Simulation summary

Q: What does transition-state theory on HSE06-D3(BJ)//r²SCAN+rVV10 give for the etch step (*Si)SiF3 + HF(g) → *SiH + SiF4(g) (HF breaking the last Si-Si back bond; once the site has reacted with 2 F2) on Si(100)-(2×1) surface with every surface dimer terminated by one F per atom (in-plane supercell area: 1.18 nm2) (remark: r2SCAN+rVV10 missed its lab check on barriers)?
A: The log10 of the rate per empty site in s⁻¹ for gas-phase reactant at 1 Torr crossing the barrier at 25 °C is -20.9, the log10 of the rate per empty site in s⁻¹ for gas-phase reactant at 1 Torr crossing the barrier at 250 °C is -10.9, the log10 of the rate per empty site in s⁻¹ for gas-phase reactant at 1 Torr crossing the barrier at 600 °C is -5.5 and the common logarithm of the elementary-step rate constant in s⁻¹ at 25 °C, referenced to the adsorbed state is -13.6.

Q: What does transition-state theory on HSE06-D3(BJ)//r²SCAN+rVV10 with a CCSD(T) cluster correction give for the etch step (*O)3Si(CF3) + HF(g) → (*O)2SiF(CF3) + *OH (HF breaking the Si-O back bond) on OH-terminated SiO2(101) (α-cristobalite, single silanols, 4.9 OH nm⁻²) (lateral cell size: 1.63 nm²) (remark: r2SCAN+rVV10 missed its lab check on barriers)?
A: The log10 reaction rate (s⁻¹ per free site, from gas, 1 Torr, 25 °C) is -17.3, the log10 reaction rate (s⁻¹ per free site, from gas, 1 Torr, 250 °C) is -8.9, the log10 reaction rate (s⁻¹ per free site, from gas, 1 Torr, 600 °C) is -4.3, the decadic logarithm of the barrier-crossing rate constant in s⁻¹ from the adsorbed state at 25 °C is -14.5, the decadic logarithm of the barrier-crossing rate constant in s⁻¹ from the adsorbed state at 250 °C is -3.0 and the decadic logarithm of the barrier-crossing rate constant in s⁻¹ from the adsorbed state at 600 °C is 3.0.